Crystal & Theory & Remark & Result & expt. \\
\hline
P63/mmc Pt2B(0001) on F-43m AlSb(111)A, fit 2 & r2SCAN+rVV10 with HSE06 band edges & this method failed a lab check: a barrier's change between two metals on one substrate & E_c − E_F at the interface 0.714 eV; E_F − E_v at the interface 0.840 eV & - \\
Fm-3m Co2MnSi(110) on Fm-3m CdF2(110), fit 2 & r2SCAN+rVV10 with HSE06 band edges & this method failed a lab check: a barrier's change between two metals on one substrate & E_c − E_F at the interface 0.993 eV; E_F − E_v at the interface 4.23 eV & - \\
YSi2(001) (I41/amd) on HfO2(111) (P21/c) & r2SCAN+rVV10 with HSE06 band edges & this method failed a lab check: a barrier's change between two metals on one substrate & E_c − E_F at the interface 1.49 eV; E_F − E_v at the interface 4.17 eV & - \\
HoTl(100) (Pm-3m) on BeS(110) (F-43m) & r2SCAN+rVV10 with HSE06 band edges & this method failed a lab check: a barrier's change between two metals on one substrate; 4f levels left out & E_c − E_F at the interface 0.958 eV; E_F − E_v at the interface 3.12 eV & - \\
Cu(111) (Fm-3m) on Lu2Si2O7(110) (C2/m) & r2SCAN+rVV10 with HSE06 band edges & this method failed a lab check: a barrier's change between two metals on one substrate & E_c − E_F at the interface 2.35 eV; E_F − E_v at the interface 4.37 eV & - \\
NiSi/BP(001) interface & r2SCAN with HSE06 band edges & this method failed a lab check: a barrier's change between two contacts on one III–V crystal; this method failed a lab check: a barrier's change between two nitrides or other such compounds on Si or Ge & E_c − E_F at the interface 1.36 eV; E_F − E_v at the interface 0.583 eV & - \\
V3Si/AlSb(001) interface & r2SCAN with HSE06 band edges & this method failed a lab check: a barrier's change between two contacts on one III–V crystal; this method failed a lab check: a barrier's change between two nitrides or other such compounds on Si or Ge & E_c − E_F at the interface 0.983 eV; E_F − E_v at the interface 0.588 eV & - \\
NdSe(100) (Fm-3m) on SiGe(110) (F-43m) & r2SCAN+rVV10 with HSE06 band edges & this method failed a lab check: a barrier's change between two metals on one substrate; 4f levels left out & E_c − E_F at the interface 1.03 eV; E_F − E_v at the interface -0.0185 eV & - \\
ErSi/ZnS(110) interface & r2SCAN with HSE06 band edges & this method failed a lab check: a barrier's change between two contacts on one III–V crystal; this method failed a lab check: a barrier's change between two nitrides or other such compounds on Si or Ge; 4f levels left out & E_c − E_F at the interface 1.60 eV; E_F − E_v at the interface 1.76 eV & - \\
film of Pt(001) on ZrSiO4(101) (zircon structure) & r2SCAN+rVV10 with HSE06 band edges & - & E_c − E_F at the interface 3.55 eV & - \\
Co2MnSi(110) (Fm-3m) on CaS(100) (Fm-3m) & r2SCAN+rVV10 with HSE06 band edges & this method failed a lab check: a barrier's change between two metals on one substrate & E_c − E_F at the interface 0.583 eV; E_F − E_v at the interface 2.81 eV & - \\
monolayer α-In2Se3 (octahedral In down) on Ti2CCl2 & r2SCAN+rVV10 with HSE06 band edges & this method failed a lab check: a barrier's change between two contacts, against spectra & E_c − E_F at the interface -0.113 eV; E_F − E_v at the interface 1.65 eV & - \\
SrHg(111) (Pm-3m) on ScAl3N4(010) (Cm) [wurtzite (11-20)] & r2SCAN+rVV10 with HSE06 band edges & this method failed a lab check: a barrier's change between two metals on one substrate & E_c − E_F at the interface 2.06 eV; E_F − E_v at the interface 2.98 eV & - \\
Au/InGaAs2(110) interface & r2SCAN with HSE06 band edges & this method failed a lab check: a barrier's change between two contacts on one III–V crystal; this method failed a lab check: a barrier's change between two nitrides or other such compounds on Si or Ge & E_c − E_F at the interface 0.174 eV; E_F − E_v at the interface 0.345 eV & - \\
Ta2N(10-10) (P-31m) on ZnO(10-10) (P63mc) & r2SCAN+rVV10 with HSE06 band edges & this method failed a lab check: a barrier's change between two metals on one substrate & E_c − E_F at the interface -0.335 eV; E_F − E_v at the interface 2.86 eV & - \\
Fm-3m Ir(100) on P4/nmm LaOCl(001) & r2SCAN+rVV10 with HSE06 band edges & this method failed a lab check: a barrier's change between two metals on one substrate & E_c − E_F at the interface 2.28 eV; E_F − E_v at the interface 3.32 eV & - \\
Cu3Al(021) (Pmmn) on MgI2(0001) (P-3m1) & r2SCAN+rVV10 with HSE06 band edges & this method failed a lab check: a barrier's change between two metals on one substrate & E_c − E_F at the interface 1.67 eV; E_F − E_v at the interface 2.47 eV & - \\
Au/GaAs(100) interface & r2SCAN with HSE06 band edges & this method failed a lab check: a barrier's change between two contacts on one III–V crystal; this method failed a lab check: a barrier's change between two nitrides or other such compounds on Si or Ge & E_c − E_F at the interface 0.756 eV; E_F − E_v at the interface 0.469 eV & Au on GaAs: Schottky barrier for electrons 0.92 eV (300 K, n-type, CE surface, C-V), Schottky barrier for holes 0.5 eV (p-type) \\
TiN(100) (Fm-3m) on ZnAl2O4(100) (Fd-3m) & r2SCAN+rVV10 with HSE06 band edges & this method failed a lab check: a barrier's change between two metals on one substrate & E_c − E_F at the interface 2.08 eV; E_F − E_v at the interface 3.96 eV & - \\
MoSSe monolayer (S side down)/HfN(100) & r2SCAN+rVV10 with HSE06 band edges & this method failed a lab check: a barrier's change between two contacts, against spectra & E_c − E_F at the interface 0.371 eV; E_F − E_v at the interface 1.58 eV & - \\
P63/mmc Ti(10-11) on Pmc21 AlGaN2(010) [wurtzite (10-10)] & r2SCAN+rVV10 with HSE06 band edges & this method failed a lab check: a barrier's change between two metals on one substrate & E_c − E_F at the interface 2.00 eV; E_F − E_v at the interface 2.39 eV & - \\
P-3m1 Ta2C(01-11) on F-43m AlSb(110) & r2SCAN+rVV10 with HSE06 band edges & this method failed a lab check: a barrier's change between two metals on one substrate & E_c − E_F at the interface 0.875 eV; E_F − E_v at the interface 0.679 eV & - \\
RuAl(110) (Pm-3m) on AlN(11-20) (P63mc), lattice match 2 & r2SCAN+rVV10 with HSE06 band edges & this method failed a lab check: a barrier's change between two metals on one substrate & E_c − E_F at the interface 3.02 eV; E_F − E_v at the interface 2.62 eV & - \\
Fm-3m Ni(110) on R-3c GaF3(10-14) & r2SCAN+rVV10 with HSE06 band edges & this method failed a lab check: a barrier's change between two metals on one substrate & E_c − E_F at the interface 2.08 eV; E_F − E_v at the interface 5.69 eV & - \\